reaction Mn(OH)(CO)3(g) + e⁻ → Mn(CO)3⁺(g) + OH(g) + 2e⁻
functional: r²SCAN-D4//ωB97X-D3(BJ)
remark: not checked against measurements
thermochemical threshold Eth(0 K): 11.70 eV

gas-phase dissociative electron attachment e⁻ + Ti(NEtMe)4 → Ti(NEtMe)3⁻ + NEtMe
functional: PBE0-D3(BJ)//ωB97X-D3(BJ)
remark: not checked against measurements
thermochemical threshold Eth(0 K): 3.05 eV

dissociative (e,2e) reaction of gas-phase PHCl leading to neutral PH and the Cl⁺ ion
functional: ωB97M-V//ωB97X-D3(BJ)
remark: not checked against measurements
thermochemical threshold Eth(0 K): 16.40 eV

gas-phase DEA channel Zr(SH)2 + e⁻ → Zr(SH)⁻ (rearranged) + SH
functional: ωB97M-V//ωB97X-D3(BJ)
remark: not checked against measurements; a ground state's spin is unsure; spin-contaminated
thermochemical threshold Eth(0 K): 1.43 eV